crystal	system	method	remark	²H QCC (C_Q) [MHz]	quadrupolar asymmetry
In-Zn-O in the amorphous phase (In:Zn at. ratio 1:2)	H atom (of a hydroxyl; nearest O at 0.969 and 2.29 Å; its O has Zn at 2.03 Å (which has 5 O), Zn at 2.05 Å (4 O), In at 2.26 Å (6 O)) at interstitial H (charge +1; as a hydroxyl; nearest metals Zn at 2.4 Å, Zn at 2.4 Å, Zn at 2.5 Å, Zn at 2.6 Å and In at 2.8 Å)	HSE06 on r2SCAN geometries	such values missed their lab check, which had only other elements; a learned potential made the glass	0.294	0.01
In-Ga-O in the amorphous phase (In:Ga at. ratio 3:1)	H atom (neighbours Ga at 1.86 Å (which has 4 O), In at 1.96 Å (5 O), In at 2.20 Å (5 O); nearest O at 2.46 and 2.52 Å) at an O vacancy holding two H (charge +2; as one H on metal and a hydroxyl; the missing O was bonded to 3 In and 1 Ga; nearest metals Ga at 2.0 Å, In at 2.1 Å, In at 2.2 Å, In at 2.4 Å and In at 3.6 Å)	r²SCAN	such values missed their lab check, which had only other elements; a learned potential made the glass	-0.025	0.79
amorphous In-Ga-Zn oxide (In:Ga:Zn = 3:1:1)	H atom (neighbours In at 1.73 Å (which has 5 O); nearest O at 2.46 and 2.49 Å) at interstitial H (charge -1; as H on metal; nearest metals In at 1.7 Å, Ga at 2.4 Å, Ga at 2.9 Å, In at 2.9 Å and In at 3.2 Å)	HSE06 on r2SCAN geometries	such values missed their lab check, which had only other elements; a learned potential made the glass; usually not the lowest form at this charge	0.063	0.06
Ga-Zn-O in the amorphous phase (Ga:Zn at. ratio 1:1)	H atom (of a hydroxyl; nearest O at 0.968 and 2.42 Å; its O has Zn at 1.94 Å (which has 4 O), Zn at 2.08 Å (4 O), Zn at 2.20 Å (4 O)) at interstitial H (charge +1; as a hydroxyl; nearest metals Zn at 2.3 Å, Zn at 2.4 Å, Zn at 2.4 Å, Zn at 2.6 Å and Ga at 3.6 Å)	r²SCAN	such values missed their lab check, which had only other elements; a learned potential made the glass	0.294	0.05
amorphous In-Ga-Zn oxide (In:Ga:Zn = 1:1:4)	H atom (of a hydroxyl; nearest O at 0.988 and 1.70 Å; its O has Zn at 2.04 Å (which has 4 O), Ga at 2.07 Å (5 O), Zn at 2.31 Å (4 O)) at interstitial H (charge -1; as a hydroxyl; nearest metals Zn at 2.4 Å, Ga at 2.6 Å, Zn at 2.6 Å, Ga at 2.7 Å and Zn at 2.8 Å)	r²SCAN	such values missed their lab check, which had only other elements; a learned potential made the glass; the structure isn't a minimum in HSE06; it may ionize in a larger cell; metals trap two of the electrons, and in HSE06 such forms are almost never as stable as charge +1; includes a lasting rearrangement of the glass	0.219	0.05
amorphous In-Ga-Zn-O (In:Ga:Zn = 4:1:1)	H atom (of a hydroxyl; nearest O at 0.983 and 1.89 Å; its O has In at 2.16 Å (which has 6 O), In at 2.32 Å (6 O), In at 2.48 Å (6 O)) at interstitial H (charge -1; as a hydroxyl; nearest metals In at 2.5 Å, In at 2.5 Å, Zn at 2.5 Å, In at 2.8 Å and In at 3.0 Å)	HSE06 on r2SCAN geometries	such values missed their lab check, which had only other elements; a learned potential made the glass; metals trap two of the electrons, and in HSE06 such forms are almost never as stable as charge +1; includes a lasting rearrangement of the glass	0.241	0.06
In-Ga-O in the amorphous phase (In:Ga at. ratio 2:1)	H atom (neighbours Ga at 1.57 Å (which has 4 O), In at 2.10 Å (3 O); nearest O at 2.41 and 2.69 Å) at an O vacancy holding one H (charge -1; as H on metal; the missing O was bonded to 1 In and 2 Ga; nearest metals In at 1.5 Å, Ga at 2.1 Å, Ga at 2.1 Å, In at 3.2 Å and Ga at 3.4 Å)	LAK on r2SCAN geometries	such values missed their lab check, which had only other elements; a learned potential made the glass; the structure isn't a minimum in HSE06; it may ionize in a larger cell; metals trap two of the electrons, and in HSE06 such forms are almost never as stable as charge +1	0.082	0.14
amorphous In-Zn oxide (In:Zn = 5:1)	H atom (of a hydroxyl; nearest O at 0.973 and 2.26 Å; its O has Zn at 2.25 Å (which has 4 O), In at 2.25 Å (4 O), In at 2.40 Å (6 O)) at interstitial H (charge -1; as a hydroxyl; nearest metals Zn at 2.5 Å, Zn at 2.7 Å, In at 2.8 Å, In at 2.8 Å and In at 2.9 Å)	LAK on r2SCAN geometries	such values missed their lab check, which had only other elements; a learned potential made the glass; it may ionize in a larger cell; metals trap two of the electrons, and in HSE06 such forms are almost never as stable as charge +1	0.284	0.03
In-Zn-O in the amorphous phase (In:Zn at. ratio 1:3)	H atom (neighbours In at 1.81 Å (which has 4 O), In at 2.09 Å (4 O); nearest O at 2.38 and 2.59 Å) at an O vacancy holding one H (charge +1; as H on metal; the missing O was bonded to 3 In and 1 Zn; nearest metals In at 2.0 Å, In at 2.3 Å, Zn at 2.6 Å, In at 2.7 Å and In at 3.6 Å)	LAK on r2SCAN geometries	such values missed their lab check, which had only other elements; a learned potential made the glass	0.044	0.58
InGaZnO4 (amorphous, low density, 5.53 g/cm³)	H atom (neighbours In at 1.98 Å (which has 4 O), In at 2.10 Å (5 O); nearest O at 2.57 and 2.67 Å) at an O vacancy with one H 2.6 Å away (charge -1; as H on metal; the missing O was bonded to 2 In and 1 Zn; the metals nearest to the vacant site are In at 1.5 Å, In at 1.9 Å, Zn at 3.3 Å, Zn at 3.4 Å and Zn at 3.5 Å)	r²SCAN	such values missed their lab check, which had only other elements; a learned potential made the glass; the structure isn't a minimum in HSE06; metals trap two of the electrons, and in HSE06 such forms are almost never as stable as charge +1; the sign means little, as η is near 1	-0.023	0.96
In-Ga-O in the amorphous phase (In:Ga at. ratio 1:5)	H atom (neighbours Ga at 1.67 Å (which has 4 O), Ga at 1.82 Å (4 O); nearest O at 2.35 and 2.46 Å) at an O vacancy with two H 3.9 and 4.1 Å away (charge 0; as two H on metals; the missing O was bonded to 3 Ga; the metals nearest to the vacant site are Ga at 2.1 Å, Ga at 2.1 Å, Ga at 2.8 Å, Ga at 2.9 Å and Ga at 2.9 Å)	r²SCAN	such values missed their lab check, which had only other elements; a learned potential made the glass; includes a lasting rearrangement of the glass	0.049	0.70
Ga-Zn-O in the amorphous phase (Ga:Zn at. ratio 1:2)	H atom (neighbours Zn at 1.59 Å (which has 3 O), Zn at 1.68 Å (3 O); nearest O at 2.43 and 2.61 Å) at interstitial H (charge -1; as H on metal; nearest metals Zn at 1.6 Å, Zn at 1.7 Å, Ga at 2.5 Å, Zn at 2.9 Å and Zn at 2.9 Å)	LAK on r2SCAN geometries	such values missed their lab check, which had only other elements; a learned potential made the glass; usually not the lowest form at this charge; includes a lasting rearrangement of the glass	0.081	0.33